Formula & System & Functional & Remark & Change in E_ads with respect to the pristine surface (positive = less strongly bound) [eV] \\
\hline
CH3CH(CH3)OH adsorbed on the (0001) surface of ruthenium precovered with 0.6 p-cymene per nm² & 1.59 nm² cell, cymene: p-cymene & RPBE//rev-vdW-DF2 & the same calculation in rev-vdW-DF2 missed its lab check on clean surfaces; the clean surface's cell may differ in width & 0.13 \\
Ir(hfac)(CO)2 adsorbed on Ir(111) precovered with 11.2 Al per nm² & 1.61 nm² cell, hfac: hexafluoroacetylacetonate & r2SCAN+rVV10//rev-vdW-DF2 & the same calculation in rev-vdW-DF2 missed its lab check on clean surfaces; the surface itself rearranges; it may split as it lands; the search may have missed a lower arrangement of the layer; it binds differently on the clean surface & -2.88 \\
MoCp2Cl2 adsorbed on Mo(110) precovered with 14.3 Zn per nm² & surface cell area 1.75 nm² & RPBE//rev-vdW-DF2 & the same calculation in rev-vdW-DF2 missed its lab check on clean surfaces; an adsorbed state may be short-lived; it may split as it lands; the clean surface was searched harder than the layer; it binds differently on the clean surface & 0.91 \\
MoO2Br2* on Mo3Si(110) (Si-terminated) with 5.9 I per nm² pre-adsorbed & surface cell area 1.35 nm² & rev-vdW-DF2 & this method missed its lab check on clean surfaces; the layer rearranges into a higher form than its reference, and a lower one may exist; it may split as it lands & 2.67 \\
Cu(P(CH3)3)(acac) adsorbed on Al-terminated θ-CuAl2(001) precovered with 1.6 acac per nm² & 1.83 nm² cell, acac: acetylacetonate & optB88-vdW//rev-vdW-DF2 & the same calculation in rev-vdW-DF2 missed its lab check on clean surfaces; the surface itself rearranges; an adsorbed state may be short-lived; it may split as it lands; a bond is so stretched that an adsorbate may be little more than its pieces & -0.14 \\
HCHO adsorbed on the Rh(111) surface with 1.9 preadsorbed acetylacetonate ligands per nm² & 1.57 nm² cell, acac: acetylacetonate & rev-vdW-DF2 & this method missed its lab check on clean surfaces; the clean surface's cell may differ in width & 0.01 \\
AlI3 on the Al/Co-terminated (110) surface of CoAl at an initial Cl coverage of 6.6 atoms nm⁻² & surface cell area 0.91 nm² & RPBE//rev-vdW-DF2 & the same calculation in rev-vdW-DF2 missed its lab check on clean surfaces; the layer rearranges into a higher form than its reference, and a lower one may exist; an adsorbate has partly split; it may split as it lands; a ligand has nearly left the adsorbed molecule & 2.40 \\
atomic H adsorbed on Al/Ni-terminated NiAl(110) precovered with 2.4 acac per nm² & 1.64 nm² cell, acac: acetylacetonate & rev-vdW-DF2 & this method missed its lab check on clean surfaces; the layer rearranges into a lower form than its reference; the clean surface's cell may differ in width & -0.09 \\
SiH2Cl on the Si-terminated (111) facet of TiSi2 (C54 structure) after preadsorption of 1.7 C6H6 per nm² & surface cell area 1.82 nm² & rev-vdW-DF2 & this method missed its lab check on clean surfaces; the clean surface's cell may differ in width & -0.20 \\